Cd2HgZnTe4 in Amm2 by LDA => conduction-band effective mass 0.03 m_e
ordered AlP0.8Sb0.2 in I-4 by rev-vdW-DF2 (remark: doubtful) => conduction-band effective mass 0.32 m_e